Calculated properties

Formula	Case	Method	Remark	avg. effective CN of Ce	Average Ce bond length [Å]	avg. Ce partial charge (Bader) [e]	Average bond vector change in regions remote from the dopants [Å]
freestanding HfO<sub>2</sub> membrane with (-111) faces and 6 cation layers, derived from the monoclinic P21/c polymorph	bare, doped with 1 Ce for Hf per 44 Å² cell, dopants in the outermost cation layer	r2SCAN+rVV10	not checked against measurements	5.2	2.224	2.37	0.01